Simulation summary

At the r2SCAN+U level, Mo2UO8 in Pban, #50 shows an energy offset ΔE to the next same-spin valence band of 0.00 eV.
At the r2SCAN level, dizirconium carbide in P42/mnm, #136 shows an average volume of zirconium atoms by Bader partitioning of 17.6 Å³ and an average volume of carbon atoms by Bader partitioning of 16.3 Å³.
According to r2SCAN, NiCoSc3 in Pmmn, #59 has an electronic DOS at the Fermi energy of 0.29 per eV per atom.
According to r2SCAN, Ga2Au8Cu in C2/m, #12 has a R(450 nm) of 53 %, a R(550 nm) of 63 %, a R(633 nm) of 69 % and a R(650 nm) of 69 %.
According to r2SCAN, Sn2Au3 in Fdd2, #43 has an EFG V_zz (Sn) of -2.94 ×10²¹ V/m² and a Sn quadrupolar asymmetry parameter η_Q of 0.84.
At the r2SCAN level, IrMg2BaGe in P4/mmm, #123 shows an electronic DOS at the Fermi energy of 0.42 per eV per atom.
According to r2SCAN, stannite-type FeCu2GeSe4 has a C11 of 91.5 GPa, a C12 of 60.7 GPa, a C13 of 55.0 GPa, a C33 of 89.5 GPa, a C44 of 37.3 GPa and a C66 of 42.2 GPa.
According to r2SCAN, VPtSi in Pnma has a modulus of the V atomic spin moment with SO coupling of 1.94 Bohr magnetons.
According to r2SCAN+U, KCe(SO4)2·H2O in P21/c, #14 has a K 3p orbital occupancy per atom of 6.0, an occupied K 3p band center relative to the valence band maximum of -13.04 eV, a Ce 5d orbital occupancy per atom of 1.1, an occupied Ce 5d band center relative to the valence band maximum of -5.99 eV, a Ce 4f orbital occupancy per atom of 1.2 and an occupied Ce 4f band center relative to the valence band maximum of -0.20 eV.
At the r2SCAN level, Pd5Mg2Sb2 in P4/mmm, #123 shows a calculated band gap with SOC of 0.00 eV.
According to r2SCAN+rVV10, C4H8Cl3NO in Cc, #9 has a N 2p orbital occupancy per atom of 2.9, an occupied N 2p band center relative to the valence band maximum of -3.93 eV, a Cl 3p orbital occupancy per atom of 5.1 and an occupied Cl 3p band center relative to the valence band maximum of -3.03 eV.
According to r2SCAN, Al3Pd2Ni in P4/mmm, #123 has a plasma energy of 7.25 eV, a √⟨v_F²⟩ of 9.03 ×10⁵ m/s, an electrical resistivity times electron MFP of 8.68 ×10⁻¹⁶ Ω m², an ω_p,min of 6.77 eV, a plasma frequency along the direction where it is highest of 7.47 eV and a ρ_0λ along the best axis of 8.08 ×10⁻¹⁶ Ω m².